| crystal | symmetry | case | method | remark | result | experimental value |
|---|---|---|---|---|---|---|
| tetragonal rutile tin(IV) oxide | - | C interstitial | a hydrogen-like model (on r2SCAN's band mass) | a hydrogen-like estimate | depth of the donor charge transition level from the CBM 0.03 eV | - |
| Pd4Cu5Ge | P4/m | - | r²SCAN | - | G 48 GPa; elastic modulus 131 GPa | - |
| Nd2TeS2 | Pnma | - | r2SCAN+rVV10 | - | G 36 GPa; elastic modulus 92 GPa | - |
| Ba4In2O | I4_1/amd | - | r2SCAN+rVV10 | - | density 5.77 g/cm^3; E_compound − E_competing phases 6 meV/atom; E_coh per atom 3.63 eV atom⁻¹; density of states at the Fermi level 0.07 per eV per atom | - |
| Sr3ZnSn2 | Pnma | - | HSE | - | calculated bandgap 0.00 eV | - |
| Al2AsSe | P4/mmm | (110) face | r²SCAN | - | work function φ 3.73 eV | - |
| LiScTe2 | P-3m1 | (0001) surface | r²SCAN | - | ionisation energy 3.40 eV | - |
| MgCd2Se3 | Imm2 | start: r²SCAN | GW (G0W0@r2SCAN) | - | calculated bandgap 2.53 eV | - |
| cubic magnesium dioxide | - | - | r²SCAN | - | density 3.31 g/cm^3; E_compound − E_competing phases 121 meV/atom; E_coh per atom 4.33 eV atom⁻¹ | density 3.3 g/cm³, cohesive energy 303.6 kcal/mol (single crystal, atomization enthalpy at 298.15 K) |
| Ti5Nb3 | Pmm2 | (011) face | the study of adsorption in HSE06+D4 (starting from r2SCAN's structures) | on one of two sides that nearly tie | adsorption energy of hydrogen from HSE06 with the D4 dispersion correction -1.173 eV | - |
| Li2La3Al9 | Immm | - | r²SCAN | - | net magnetization 0.00 Bohr magnetons per atom | - |
| Nb4Ru | R-3m | (02-21) surface | r²SCAN | - | surface energy γ 2.72 J m-2 | - |